First-principles data

| Compound | System | Theory | Remark | Shortest lattice constant [Å] | Middle lattice constant [Å] | Longest lattice constant [Å] | Volume per formula unit [Å³] | Largest displacement from an ideal site [Å] |
|---|---|---|---|---|---|---|---|---|
| brookite TiO2:In (2 In_Ti + 1 V_O per 16 f.u.) | most stable of the configurations tested, unstressed, P1 space group | r²SCAN+rVV10 | not checked against measurements; the brookite cell's phonons weren't tested | 5.191 | 5.501 | 9.296 | 33.18 | 0.47 |
| α-PbO2-type TiO2 with 4 Zn and 8 Sb both substituting for Ti per 12 formula units | lowest-energy configuration found, relaxed to zero stress, space group P-1 | r²SCAN+rVV10 | not checked against measurements; the α-PbO2-type cell's phonons weren't tested | 4.648 | 5.115 | 5.663 | 33.64 | 0.21 |
| α-PbO2-type TiO2 with 4 V for Ti and 1 Ti vacancy in 16 formula units | lowest arrangement found, stress-free, space group C2 | r²SCAN+rVV10 | not checked against measurements; the α-PbO2-type cell's phonons weren't tested | 4.506 | 4.877 | 5.498 | 30.20 | 0.24 |